Sc2Ni2GaSi (C2/m, monoclinic) by MS-B86bl (remark: doubtful: it includes the strain energy of another functional's geometry) → mixing enthalpy with respect to Imma ScNiGa and Imma ScNiSi 9.907 meV atom⁻¹
Sc4Ni4Ga3Si (P2/m, monoclinic) by AM05 (remark: doubtful: it includes the strain energy of another functional's geometry) → mixing enthalpy with respect to Imma ScNiGa and Imma ScNiSi 1.272 meV atom⁻¹
Sc4Ni4GaSi3 (P2/m, monoclinic) by r2SCAN+rVV10 (remark: doubtful: it includes the strain energy of another functional's geometry) → mixing enthalpy with respect to Imma ScNiGa and Imma ScNiSi 4.043 meV atom⁻¹